[harmonic transition-state theory on r²SCAN+rVV10//rev-vdW-DF2] the reaction RhH(CO)4* → Rh(CO)4* + H* on Rh(111) precovered with 9.9 H per nm², 1.01 nm² cell (remark: the same calculation in rev-vdW-DF2 missed its lab check on clean surfaces' barriers; an adsorbed state may be short-lived; it may split as it lands; the slab's lower magnetic state isn't used; may be too fast, as any rise to the separated fragments isn't counted): lg(k_fwd/s⁻¹) at 200 °C = 13.0, lg(k_fwd/s⁻¹) at 300 °C = 13.1, lg(k_fwd/s⁻¹) at 400 °C = 13.1